compound	symmetry	system	theory	remark	result
AlB2-type hafnium diboride	P6/mmm, no. 191	substitutional oxygen impurity at the boron site, on 1 of 16 sublattice sites	PBEsol	-	ΔE_sub 1.82 eV
Na5Cl3Br2(100)	C2/m, no. 12	9.1 Å thick layer	PBE+D3	-	electron affinity (EA) 2.00 eV
PbS (lead sulfide)	-	freestanding sheet	r²SCAN	-	a-axis length 4.218 Å; mean distance to the closest neighbouring atom 2.660 Å; vertical distance between the top and bottom atoms 2.859 Å; average bond length from S to its 5 closest atoms 2.923 Å
PtNiSi2(010)	Pmc21, no. 26	5.8 Å thick layer	PBEsol	-	surface formation energy 2.30 J/m^2
Ti2CdPb	Pmmm, no. 47	substitutional indium impurity at the cadmium site, on 1 of 8 sublattice sites	LDA	doubtful: it includes the strain energy of another functional's geometry	ΔE_sub -0.28 eV
GaIn3As4(11-20)	R3m, no. 160	10.8 Å thick layer	MACE-MPA-0 (machine-learned potential)	-	surface formation energy 0.47 J/m^2
AlIn3P2Sb2	Cm, no. 8	-	PBE	-	average bond length from In to its 4 closest atoms 2.703 Å; average bond length from Al to its 4 closest atoms 2.617 Å
ScGe2SbS5	P3m1, no. 156	-	rev-vdW-DF2	-	a-axis length 3.808 Å; cell length c 15.31 Å; mass per unit volume 4.080 g cm⁻³; mean distance to the closest neighbouring atom 2.627 Å; average spacing between neighboring layers 15.31 Å
Hf2GeSiO8	I-4m2	-	AM05	-	calculated largest E_g near the Fermi energy 4.888 eV; calculated E_gap (HOMO-LUMO) 4.888 eV
WMo2C3	P-6m2, no. 187	-	PET-OMat-S (machine-learned potential)	-	E_form -0.20 eV/atom
BN (boron nitride)	-	substitutional selenium impurity at the nitrogen site in a sheet, on 1 of 16 sublattice sites	PBE	-	net spin magnetic moment per cell 1 μ_B; highest spin magnetic moment among all atomic sites 0.047 μ_B
AlCu	R-3m	(10-10) surface, 6.4 Å film	PBEsol	-	work function 4.36 eV